Calculated properties

1. Si2GeO6 (Ima2, #46): DFT (r2SCAN) (remark: doubtful: the cell and its end members may not have kept one structure) energy of mixing from SiO2 and GeO2 in the Ibam structure 2.933 meV/atom
2. SiGe5O12 (Cm, #8): MACE-MPA-0 (machine-learned potential) (remark: doubtful: the cell and its end members may not have kept one structure) energy of mixing from SiO2 and GeO2 in the Ibam structure 4.164 meV/atom